Calculated properties

Calculations on thermal ALD of Mo on Mo(110) from MoCp(CO)2(NO), then O3, then H2 (doses: 10 Pa for 2 s then 100 Pa for 10 s then 100 Pa for 10 s, with 5 s purges) with a mean-field microkinetic model on r2SCAN+rVV10//rev-vdW-DF2 (worse than guessing on published processes) (remark: this model missed its lab check; the model has no sink for the precursor's carbon, so any that stays limits growth; saturation is unsure, as dense layers rebuild the surface; no growth of Mo, with solid MoO2 favoured; that may be false, as this functional puts deposition too far uphill) yield a net Mo deposition per ALD cycle at 200 °C of 0.0080 atoms/nm².
With a mean-field microkinetic model on rev-vdW-DF2 (worse than guessing on published processes), we obtain for the Mo<sub>5</sub>Si<sub>3</sub> film grown by thermal ALD from sequential MoF<sub>5</sub> and Si<sub>3</sub>H<sub>8</sub> exposures, in that order, on Si-terminated Mo<sub>5</sub>Si<sub>3</sub>(110) (doses: 10 Pa for 2 s then 100 Pa for 10 s, with 5 s purges) (remark: this model missed its lab check; growth from the precursor alone may be false; some by-products' volatility is assumed; saturation is unsure, as dense layers rebuild the surface; self-limited growth, off the film's composition; the amount may depend on the film's assumed reach) a net Mo deposition per ALD cycle at 300 °C of 1.3 atoms/nm², a net Si deposition per ALD cycle at 300 °C of 2.7 atoms/nm², a net Mo deposition per ALD cycle at 400 °C of 5.5 atoms/nm² and a net Si deposition per ALD cycle at 400 °C of 11 atoms/nm².
Calculations on thermal ALD of MoSi2 on Mo/Si-terminated tetragonal MoSi2(110) from Mo(CO)6, then SiH3Cl (doses: 10 Pa for 2 s then 100 Pa for 10 s, with 5 s purges) with a mean-field microkinetic model on r2SCAN+rVV10//rev-vdW-DF2 (worse than guessing on published processes) (remark: this model missed its lab check; growth from the precursor alone may be false; the model has no sink for the precursor's carbon, so any that stays limits growth; some by-products' volatility is assumed; unlimited, CVD-like growth from an endless supply of gas, with solid C favoured) yield a net Mo deposition per ALD cycle at 300 °C of 2.4 atoms/nm² and a net Si deposition per ALD cycle at 300 °C of 4.8 atoms/nm².